Within HSE, AsHf4PSc2 [C2/m, #12] (periodic 2/2 multilayer) is found to have a density of states within about 0.4 eV of the Fermi level of 0.598 states/eV per atom.
Within r²SCAN, CoNiSi2 [Pmm2, #25] (periodic 3/3 multilayer) is found to have a net magnetic moment of 0.12 μB/atom.
Hg5ZnS2Te4 [P3m1] was studied in B3LYP, where its calculated band gap equals 0.42 eV.
Within DFT-LDA, LaCoGa2Bi [P4/mmm] is found to have a volume of 21.3 Å³/atom.